* Zr₂In [P6₃/mmc, hexagonal], (112̄0) face, 10.0 Å film: DFT-r2SCAN vacuum work function 4.1 eV
* Y₂Au₃Al₄Sn [P4̄m2, tetragonal], neutral Al on the Y site, 40-atom cell, from the pure elements: DFT-PBEsol defect formation enthalpy ΔH_f 3.4 eV
* Co₂Ni₂Cu [P3̄m1, trigonal], (101̄0) face, 8.5 Å film: DFT-r2SCAN D(E) averaged from about 0.2 eV below to about 0.2 eV above E_F 0.844 states/eV per atom, DOS spin polarization near E_F -64.27 %, highest spin moment of any atom 2.068 Bohr magnetons
* CuZrF₆ [C2/m, monoclinic], (001) face, 4.1 Å film: PBEsol+SOC highest spin moment of any atom 0.718 Bohr magnetons, magnitude of the largest atomic orbital magnetic moment 0.048 Bohr magnetons
* Zn7S5Te2 [Cm], neutral Zn vacancy (site 3 of 7), 28-atom cell, from the pure elements: DFT-r2SCAN defect formation enthalpy ΔH_f 3.2 eV
* La₄Ti₃O₁₂ [R3̄, rhombohedral], substitutional Sc impurity at the Ti site (site 2 of 2), 1 in 6: DFT-r2SCAN lattice parameter a 5.600 Å, unit cell dimension c 26.19 Å, mean dopant–neighbour distance over the 6 closest atoms 2.081 Å, relative change in volume per atom 1.280 %
* OsOBrCl [C2/c]: rev-vdW-DF2 E_form -0.7 eV per atom
* Cu3BiSe4 [Pmn21]: DFT-PBEsol D(E) averaged from about 0.4 eV below to about 0.4 eV above E_F 0.600 states/eV per atom, G_VRH 13.65 GPa, VRH Young's modulus 38.33 GPa, ν (Hill average) 0.405, polycrystalline longitudinal sound velocity 3.607 km/s, polycrystalline transverse sound velocity 1.445 km/s
* V₃WO₈ [Immm, orthorhombic]: DFT-PBEsol total magnetic moment per atom 0.4 μB/atom
* InTeS [Cmcm, orthorhombic], substitutional Bi impurity at the Te site, 1 in 12: DFT-r2SCAN lattice parameter a 3.999 Å, cell length b 14.41 Å, unit cell dimension c 5.615 Å, mean dopant–neighbour distance over the 4 closest atoms 2.947 Å, relative change in volume per atom 0.888 %
* CdZn₃Te₄ [Cm, monoclinic], (010) face, 6.5 Å film: HISS+SOC computed E_g^dir 2.693 eV
* AlGeO3 [P-31m], (11-20) surface, 9.7 Å film: r2SCAN+D3(BJ)-ATM E_vac − E_CBM 4.9 eV
* In₂Al₈N₈SbAs [P4̄, tetragonal]: DFT-HSE06 mass density 4.616 g/cm^3, average nearest-neighbor distance 1.993 Å, lattice parameter a 7.441 Å, unit cell dimension c 4.900 Å, average distance from As to its 4 nearest neighbors 2.369 Å, average distance from Sb to its 4 nearest neighbors 2.479 Å
* Sr₂CN₂F₂ [P3̄m1, trigonal], (112̄0) face, 10.0 Å film: HISS E_vac − E_CBM 0.8 eV
* BaSrCdPBi [Cmc2₁, orthorhombic], (100) face, 4.6 Å film: DFT-r2SCAN E_vac − E_CBM 2.8 eV
* Zr5Fe2Pd [I4/mcm], Ni substituting for Fe, 1 in 8: HISS D(E) averaged from about 0.4 eV below to about 0.4 eV above E_F 0.513 states/eV per atom